{"compound": "aqueous cleavage of the Si-H bond of SiH(NH2)2-H (a cluster model of hydrogen-rich nitride or polysilazane) by F⁻", "system": "3 additional explicit H₂O, etchant at 1 mol L⁻¹, associative reaction path", "method": "DLPNO-CCSD(T)/CBS//B3LYP-D4 plus ωB97M-V/SMD solvation", "remark": "this method missed its lab check", "Gibbs energy of the third intermediate relative to the separated reactants (with the bond broken and a new group on the center, 25 °C) [kJ/mol]": 37.7, "Gibbs energy of the fourth transition state relative to the separated reactants (Si-N breaks and H transfer, 25 °C) [kJ/mol]": 47.3, "Gibbs energy of the product complex relative to the separated reactants (25 °C) [kJ/mol]": -46.7}
{"compound": "the aqueous cleavage of the Si-N bond of Si(NH2)2F-NHSiH3 (a cluster model of silicon nitride) by H3PO4", "system": "6 further explicit waters, etchant at 1 mol/L, associative path", "method": "ωB97M-V/C-PCM//B3LYP-D4", "remark": "this method missed its lab check", "Gibbs energy of the third intermediate relative to the separated reactants (adduct, 25 °C) [kJ/mol]": -21.0, "Gibbs energy of the fourth transition state relative to the separated reactants (H transfer, 25 °C) [kJ/mol]": -22.7, "Gibbs energy of the fourth intermediate relative to the separated reactants (adduct, 25 °C) [kJ/mol]": -31.0, "Gibbs energy of the fifth intermediate relative to the separated reactants (adduct, 25 °C) [kJ/mol]": -81.8, "Gibbs energy of the sixth transition state relative to the separated reactants (Si-N breaks, 25 °C) [kJ/mol]": -52.2, "Gibbs energy of the product complex relative to the separated reactants (25 °C) [kJ/mol]": -64.6}
{"compound": "In silicate In-O scission by H2O2(aq) (cluster model In(OH)2(H2O)-OSi(OH)3, no O-O scission)", "system": "3 additional explicit water molecules, 1 M etchant, pathway in which the metal first binds the incoming group", "method": "ωB97M-V/C-PCM//B3LYP-D4", "remark": "this method missed its lab check; includes the metal's uptake of water; the metal may hold too few waters; forms with a further bridge, which can be much lower, were left out", "Gibbs energy of the third intermediate relative to the separated reactants (with the bond whole and a new group other than water on the metal, 25 °C) [kJ/mol]": -19.7, "Gibbs energy of the product complex relative to the separated reactants (25 °C) [kJ/mol]": -22.7}
{"compound": "the aqueous oxidation of the Ge-Si bond of Ge(SiH3)(OH)2-SiH3 (a cluster model of SiGe) by H2O2", "system": "no further explicit waters, etchant at 1 mol/L, multistep oxidation", "method": "LC-ωPBE-D3(BJ)/SMD//B3LYP-D4", "remark": "this method missed its lab check", "Gibbs energy of the third intermediate relative to the separated reactants (with the bond broken and nothing in its place, 25 °C) [kJ/mol]": 67.4, "Gibbs energy of the fourth transition state relative to the separated reactants (Ge-O forms, O-O breaks and H transfer, 25 °C) [kJ/mol]": 129.6, "Gibbs energy of the product complex relative to the separated reactants (25 °C) [kJ/mol]": -440.4}
{"compound": "Al–O scission reaction between H3PO4 and a water-solvated aluminum silicate cluster (Al(OH)2(H2O)-OSi(OH)3)", "system": "3 additional explicit water molecules, 1 M etchant, pathway in which the metal first binds the incoming group", "method": "r²SCAN-D4/SMD//B3LYP-D4", "remark": "this method missed its lab check; includes the metal's uptake of water; the metal may hold too few waters; forms with a further bridge, which can be much lower, were left out", "Gibbs energy of the third intermediate relative to the separated reactants (with the bond whole and a new group other than water on the metal, 25 °C) [kJ/mol]": -43.1, "Gibbs energy of the product complex relative to the separated reactants (25 °C) [kJ/mol]": -43.2}
{"compound": "Si–O bond cleavage in SiF3-OZr(OH)3 (zirconium silicate cluster model) by HF with H3O⁺ in aqueous solution", "system": "3 additional explicit water molecules, 1 M preassociated etchant, associative pathway", "method": "ωB97M-V/C-PCM//B3LYP-D4", "remark": "this method missed its lab check; includes the metal's uptake of water; the metal may hold too few waters; forms with a further bridge, which can be much lower, were left out", "Gibbs energy of the third intermediate relative to the separated reactants (adduct, 25 °C) [kJ/mol]": -81.2, "Gibbs energy of the fourth transition state relative to the separated reactants (Si-O breaks and H transfer, 25 °C) [kJ/mol]": -57.7, "Gibbs energy of the product complex relative to the separated reactants (25 °C) [kJ/mol]": -76.4}